[LDA on r²SCAN+rVV10 geometries] antipolar Pbca ZrO₂ (001) slab in vacuum (6 cation layers), indexed on a 10.1 × 5.3 × 5.1 Å cell, bare, doped with 2 N for O and 1 O vacancy per 53 Å² cell, dopants in the outermost cation layer (remark: the same calculation in r2SCAN+rVV10 missed its lab check; includes a lasting rearrangement of the host; the doped film is only metastable with the dopants in the middle; includes a rearrangement of a face with the dopants in the middle): segregation energy relative to dopants at the film center (negative when segregation is favored) = -0.624 eV per N